Calculated properties

A Ga atom (bonded to 5 O; 3.76 Å from the defect) at an O vacancy holding one H (charge -1; as H on metal; the missing O was bonded to 3 Ga; nearest metals Ga at 1.7 Å, Ga at 1.8 Å, Ga at 2.2 Å, In at 3.2 Å and Ga at 3.4 Å) in amorphous In-Ga-O with In:Ga = 1:5 was studied in r2SCAN meta-GGA (remark: such values missed their lab check; a learned potential made the glass; metals trap two of the electrons, and in HSE06 such forms are almost never as stable as charge +1), where its ⁷¹Ga C_Q equals -18.8 MHz and its quadrupole asymmetry parameter η equals 0.49.
A Ga atom (bonded to 4 O and 1 H; to 6 O without the defect; 2.13 Å from the defect) at an O vacancy holding one H (charge +1; as H on metal; the missing O was bonded to 3 Ga; nearest metals Ga at 1.8 Å, Ga at 2.3 Å, Ga at 3.1 Å, Zn at 3.1 Å and Ga at 3.5 Å) in amorphous Ga-Zn oxide (Ga:Zn = 5:1) was studied in LAK on r²SCAN geometries (remark: such values missed their lab check; a learned potential made the glass; the sign means little, as η is near 1), where its ⁷¹Ga C_Q equals 16.8 MHz.
Within HSE06 on r²SCAN geometries, a Ga atom (bonded to 4 O; 2.54 Å from the defect) at an O vacancy (charge +2; the missing O was bonded to 2 Ga and 1 Zn; nearest metals Ga at 2.1 Å, Zn at 2.1 Å, Ga at 2.5 Å, Zn at 2.8 Å and Ga at 3.1 Å) in amorphous Ga-Zn oxide (Ga:Zn = 2:1) (remark: such values missed their lab check; a learned potential made the glass; includes a lasting rearrangement of the glass) is found to have a ⁷¹Ga C_Q of 23.3 MHz.
A Ga atom (bonded to 4 O; 3.62 Å from the defect) at an O vacancy (charge +2; the missing O was bonded to 2 Ga and 1 Zn; nearest metals Ga at 1.7 Å, Ga at 2.0 Å, Zn at 2.3 Å, Ga at 2.6 Å and Ga at 2.7 Å) in amorphous Ga-Zn-O with Ga:Zn = 1:1 was studied in LAK on r²SCAN geometries (remark: such values missed their lab check; a learned potential made the glass), where its ⁷¹Ga C_Q equals -14.5 MHz.
A Ga atom (bonded to 4 O; 3.10 Å from the defect) at interstitial H (charge -1; as H on metal; nearest metals Ga at 1.6 Å, In at 2.0 Å, Zn at 3.0 Å, Ga at 3.1 Å and In at 3.5 Å) in amorphous 2:3:1 indium-gallium-zinc oxide was studied in HSE06 on r²SCAN geometries (remark: such values missed their lab check; a learned potential made the glass; usually not the lowest form at this charge; includes a lasting rearrangement of the glass), where its ⁷¹Ga C_Q equals 11.8 MHz.